Simulation summary

sulfuryl difluoride (space group P4₁2₁2) was studied in r2SCAN+rVV10, where its volume per atom equals 14.0 A^3/atom.

AsHoPd (space group Pnma) was studied in r2SCAN (remark: 4f moments left out), where its net spin moment equals 0.00 μB/atom.

Within r2SCAN with independent particles and HSE06's gap, where absorption reaches 1 per μm, PbSe₄₈Si₂₃ (space group C2) (gap: HSE06, wavelength: 589, thickness: 500) (remark: by direct transitions alone, 0.24 eV above the indirect gap) is found to have a photon energy at which the absorption coefficient reaches 1 μm⁻¹ of 1.76 eV.

Within r2SCAN+rVV10, 2H-tantalum(IV) selenide (space group P6₃/mmc) is found to have an exfoliation energy without dispersion correction of 4.62 meV/Å^2.

Within r2SCAN+rVV10, GeNaO₅Sb (space group C2/c) is found to have a formation energy of -1.86 eV/atom.

The (401) surface of Bi3Te2S2 (space group C2/m) was studied in r2SCAN+rVV10, where its γ_surf equals 0.22 J/m2.

Within r2SCAN, BiCd2VO6 (space group Cmc21) is found to have a STH level depth of 0.84 eV and a self-trapping energy E_ST of a hole of 0.299 eV.

Mg₁₁Se₂₄SrZn₁₂ (space group Pm) was studied in HSEsol, where its formation energy equals -1.14 eV/atom.

Within r2SCAN, Cu₂OSc₆(012) surface (space group P2₁/c) is found to have a γ_surf of 1.59 J/m2.

BCaMgNi₃ (space group P6/mmm) was studied in r2SCAN+rVV10, where its volume per atom equals 13.7 A^3/atom.

Within r2SCAN, Ba₂S₄Th (space group Pbam) is found to have a volume per atom of 30.9 A^3/atom.

CsCl-type RhY(110) surface was studied in r2SCAN, where its E_vac − E_F equals 3.59 eV.

LiPd₂Sn (space group Fm3̄m) was studied in r2SCAN, where its formation energy equals -0.64 eV/atom.

Within r2SCAN+rVV10, Heusler AlFe₂V is found to have a D_calc of 7.02 g/cm³, a decomposition energy ΔE_d (compound minus competing phases) of -60 meV per atom and a cohesive energy of 4.90 eV/atom.

Within r2SCAN, CuPt₆Sn (space group Fm3̄m) is found to have a formation energy of -0.24 eV/atom.

Within HSE06, double perovskite Ba₂O₆SbY is found to have a computed bandgap of 5.83 eV.